C12H17IO3 in P21; r2SCAN+rVV10; mean Bader basin volume (C) 8.2 Å³; mean Bader basin volume (H) 6.4 Å³; mean Bader basin volume (O) 15.5 Å³; mean Bader basin volume (I) 48.2 Å³
KBeInF6 in P21/m; r2SCAN; mean Bader basin volume (K) 17.8 Å³; mean Bader basin volume (Be) 1.3 Å³; mean Bader basin volume (In) 10.5 Å³; mean Bader basin volume (F) 13.3 Å³
FeLi$_2$O$_8$P$_2$V in P2$_1$/m; r2SCAN+U; mean Bader basin volume (Li) 3.1 Å³; mean Bader basin volume (Fe) 10.1 Å³; mean Bader basin volume (V) 10.7 Å³; mean Bader basin volume (P) 2.8 Å³; mean Bader basin volume (O) 14.2 Å³
CsCl-type AgY; r2SCAN; mean Bader basin volume (Y) 17.2 Å³; mean Bader basin volume (Ag) 30.4 Å³
AgPdSe4 in P2/c; r2SCAN; mean Bader basin volume (Ag) 19.5 Å³; mean Bader basin volume (Pd) 18.5 Å³; mean Bader basin volume (Se) 24.3 Å³
C$_9$H$_{10}$HoN$_3$O$_9$ in P-1; r2SCAN+rVV10; mean Bader basin volume (Ho) 12.4 Å³; mean Bader basin volume (C) 8.8 Å³; mean Bader basin volume (O) 16.2 Å³; mean Bader basin volume (N) 13.3 Å³; mean Bader basin volume (H) 3.2 Å³
titanium disulfide in P6$_3$/mmc; r2SCAN+rVV10; mean Bader basin volume (Ti) 8.6 Å³; mean Bader basin volume (S) 27.4 Å³
La$_2$O$_2$P$_2$PdRh in P-4m2; r2SCAN; mean Bader basin volume (La) 19.5 Å³; mean Bader basin volume (Rh) 17.8 Å³; mean Bader basin volume (Pd) 17.4 Å³; mean Bader basin volume (P) 20.4 Å³; mean Bader basin volume (O) 13.6 Å³